According to PET-OMat-S (machine-learned potential), ZrRu2Sn (Fm-3m) has a V/N of 16.9 Å³ per atom.
At the r²SCAN level, Fr6H2BrCl3 (Cm) (ε_biax = +1.5% in the (100) plane) shows a V/N of 43.7 Å³ per atom.